| Formula | Symmetry | Case | Theory | Remark | Result |
|---|---|---|---|---|---|
| TiHfGe2O8 | No. 8 | neutral interstitial Ge, 36-atom cell, from the pure elements | PBEsol | - | energy of formation 3.93 eV |
| NiAl (nickel monoaluminide) | No. 156 | (11-20) surface plane, 6.8 Å film | LDA | doubtful: it includes the strain energy of another functional's geometry | E_surf 1.66 J/m² |
| Cu6Au5Pt | No. 71 | - | r2SCAN | - | density of states N(E) averaged over approximately EF ± 0.4 eV 0.254 states/eV per atom |
| ordered Mo0.5W1.5S3 | No. 6 | - | SOGGA11 | - | volume per atom 16.1 Å3/atom |
| scheelite-type CaMoO4 | I41/a | (101) surface, 4.7 Å film | HSE06 | - | electron affinity (EA) 2.19 eV |
| NiRuHfSi2 (100) surface | No. 119 | 7.6 Å film | PBEsol | - | E_surf 2.57 J/m² |
| TaHf2VC4 | No. 166 | neutral vanadium monovacancy, 32-atom cell | r2SCAN | - | mean outward relaxation of the nearest neighbours around the defect 0.079 Å; maximum atomic displacement in the host lattice 0.084 Å |
| PtY3Mg3Si2 | No. 189 | neutral antisite Pt on the Mg sublattice, 27-atom cell, from the pure elements | SevenNet-l3i5 (machine-learned potential) | - | energy of formation -1.33 eV |
| ZnPdIr2Sc4 | No. 166 | Ga substituting for Zn, 1 in 4 | r2SCAN+SOC | - | substitution energy -0.22 eV |
| L12 trinickel aluminide | - | Mn substituting for Al, 1 in 8 | PBEsol | - | substitution energy 1.53 eV |
| Zr2TiAl3 | P63/mmc | - | PBEsol+DMFT | - | max. long-lived d moment (PM state) 0.338 μ_B; maximum short-time (τ = 0) d-shell moment 1.670 μ_B; ratio of the quasiparticle effective mass to the band mass 1.124 |
| TaNi6Ga | P4/mmm | W substituting for Ta, 1 in 4 | mBEEF | doubtful: it includes the strain energy of another functional's geometry | substitution energy 1.36 eV |
| Sn4GaAu5 | No. 1 | neutral antisite Sn on the Au sublattice (site 5 of 5), 30-atom cell, from the pure elements | HSE06 | doubtful: it includes the strain energy of another functional's geometry | energy of formation 0.60 eV |
| mitrofanovite Pt3Te4 | - | Y substituting for Pt (next to 6 Te), 1 in 21 | PBEsol | doubtful | substitution energy -0.42 eV |
| Zr2Co2Al | P4/mbm | (100) surface, 3.4 Å film | r2SCAN+rVV10 | - | electron work function 3.26 eV |
| Rh6LaSi3Sb | No. 187 | Pb substituting for Si, 1 in 9 | HSE06 | - | density of states N(E) averaged over approximately EF ± 0.4 eV 0.297 states/eV per atom |
| AuAgCs2Te2 | No. 187 | - | PET-MAD-S 1.6 (machine-learned potential) | - | enthalpy of formation -0.79 eV per atom |
| SrRhAs | P213 | (001) surface, 9.7 Å film | PBEsol | - | computed bandgap energy 0.00 eV |
| FeKAs (100) surface | No. 129 | 7.7 Å film | MACE-MPA-0 (machine-learned potential) | - | E_surf 0.25 J/m² |
| Sn3S5Se | P31m | sheet, 1 layer | HSE06+D3 | doubtful | electron affinity (EA) 4.85 eV |
| Ag2CuPS4 | I-4 | (100) surface, 11.1 Å film | r2SCAN | - | computed minimum direct band gap 2.131 eV |
| BaHBr2 | No. 10 | - | r2SCAN | doubtful | electron effective mass m* 0.54 m_0 |
| TlCuMnSe2 | I-4m2 | neutral Se vacancy, 25-atom cell | PBEsol+DMFT | not the ground state | max. long-lived d moment (PM state) 4.774 μ_B; maximum short-time (τ = 0) d-shell moment 4.799 μ_B |
| ScYGe2 | No. 26 | neutral antisite Sc on the Y sublattice, 32-atom cell, from the pure elements | r2SCAN+D3(BJ)-ATM | doubtful: it includes the strain energy of another functional's geometry | energy of formation 0.21 eV |